r2SCAN meta-GGA run on La4Rh3 on GaAs(001) finished: interface energy = -1.21 J/m²
r2SCAN+rVV10 run on Fm-3m Al (111)/I-42m Zr3GeO8 (101) (remark: this method failed a lab check: work of separation) finished: work of separation = 1.45 J/m²
r2SCAN+rVV10 run on P-4m2 Ga2AsP(100) [zincblende (110)] on R-3m RbNdS2(10-11) finished: work of separation = 0.44 J/m², shortest distance across = 2.36 Å, interface dipole = 2.09 eV
r2SCAN+rVV10 with HSE06 band edges run on P-4m2 InGaAs2(100) [zincblende (110)] on Fd-3m Ca2Ta2O7(110) finished: valence offset (film less substrate) = 2.57 eV, conduction offset (film less substrate) = -0.58 eV
r2SCAN with hybrid band edges run on Si3Ge with an amorphous La0.8Al0.2O1.29N0.14 overlayer (remark: a learned potential made the glass; this method failed its lab check) finished: electron barrier = 1.719 eV, hole barrier = 1.539 eV
r2SCAN meta-GGA run on Ti3Hf on top of amorphous ZrO2 (remark: a learned potential made the glass; this method failed a lab check: effective work function on HfO₂) finished: effective work function = 3.732 eV
r2SCAN+rVV10 run on P4/mmm TiAl(101) on P42/mnm SnO2(101) (remark: this method failed a lab check: work of separation) finished: work of separation = 4.81 J/m²
r2SCAN with HSE06 band edges run on Mg2Cu/6H-SiC (0001) metal-semiconductor junction (remark: this method failed its lab check) finished: electron barrier = 1.29 eV, hole barrier = 1.62 eV